Computed values

LDA predicts that P substituting for S (next to 4 Zn) in Cd2Zn3S3Se2 (Cm) (1 in 9) (remark: doubtful) has a net spin moment of the cell of 0.002 μB and a largest spin moment on one atom of 0.000 μB.

LDA predicts that Pt_Au in AuRb (Pm-3m) (25% Pt doping) (remark: doubtful) has a net spin moment of the cell of 0.408 μB and a largest spin moment on one atom of 0.311 μB.

PBE gives a neutral O interstitial in FeTaO4 (P21/c) (36-atom cell) a net spin moment of the cell of 0.033 μB and a largest spin moment on one atom of 3.793 μB.

PBE gives Se_N (next to 3 Ge) in ordered Ge1.5Si1.5N4 (R3) (1 out of 16) (remark: doubtful) a net spin moment of the cell of 0.037 μB and a largest spin moment on one atom of 0.001 μB.